Computed values

We ran GGA-PBEsol on an atomically thin sheet of GeS (germanium(II) sulfide) (+2.4% in-plane uniaxial strain perpendicular to the shortest lattice vector, other dimensions fixed) and found that its energy relative to the unstrained cell is 1.593 meV/atom and its uniaxial stress, positive in tension is 0.555 N/m. We ran PET-MAD-S 1.6 (machine-learned potential) on CdZnS2 (P-4m2) (-4.5% biaxial strain in the (001) plane) and found that its energy relative to the unstrained cell is 19.67 meV/atom and its mean in-plane stress, positive in tension is -3.340 GPa.